Calculated properties

- Na2CePuS4 (P2/m): r²SCAN electrons per atom (filled shells, S 3p) 4.8, band centre from the valence band top (filled shells, S 3p) -3.23 eV
- LiBa4CuO4(CO3)2 (I-42m): r²SCAN electrons per atom (filled shells, Ba 5p) 5.9, band centre from the valence band top (filled shells, Ba 5p) -11.03 eV, electrons per atom (filled shells, Cu 3d) 9.0, band centre from the valence band top (filled shells, Cu 3d) -3.07 eV, electrons per atom (filled shells, C 2p) 1.4, band centre from the valence band top (filled shells, C 2p) -6.71 eV
- MnNi6Rh5 (Immm): r²SCAN electrons per atom (filled shells, Mn 3d) 5.6, band centre from the Fermi level (filled shells, Mn 3d) -2.62 eV, electrons per atom (filled shells, Ni 3d) 8.7, band centre from the Fermi level (filled shells, Ni 3d) -2.28 eV, electrons per atom (filled shells, Rh 4d) 8.3, band centre from the Fermi level (filled shells, Rh 4d) -3.00 eV
- InTaOI4 (C2): r²SCAN+rVV10 electrons per atom (filled shells, In 5s) 1.9, band centre from the valence band top (filled shells, In 5s) -3.25 eV, electrons per atom (filled shells, In 5p) 0.8, band centre from the valence band top (filled shells, In 5p) -3.16 eV, electrons per atom (filled shells, Ta 5d) 2.9, band centre from the valence band top (filled shells, Ta 5d) -4.07 eV
- Fr2TlBiCl6 (P2_1/c): r²SCAN+rVV10 electrons per atom (filled shells, Cl 3p) 5.6, band centre from the valence band top (filled shells, Cl 3p) -2.68 eV
- Ba4HgI5 (Immm): r²SCAN+rVV10 electrons per atom (filled shells, Ba 5p) 6.0, band centre from the valence band top (filled shells, Ba 5p) -14.92 eV, electrons per atom (filled shells, Hg 5d) 10, band centre from the valence band top (filled shells, Hg 5d) -7.40 eV, electrons per atom (filled shells, I 5p) 5.8, band centre from the valence band top (filled shells, I 5p) -4.33 eV
- Fe3Al2Si3O12 (Cc): r²SCAN+U electrons per atom (filled shells, O 2p) 5.2, band centre from the valence band top (filled shells, O 2p) -4.44 eV
- HfPdAs2 (P4/nmm): r²SCAN electrons per atom (filled shells, Hf 5d) 3.0, band centre from the Fermi level (filled shells, Hf 5d) -3.30 eV, electrons per atom (filled shells, Pd 4d) 9.3, band centre from the Fermi level (filled shells, Pd 4d) -3.18 eV, electrons per atom (filled shells, As 4s) 1.6, band centre from the Fermi level (filled shells, As 4s) -11.56 eV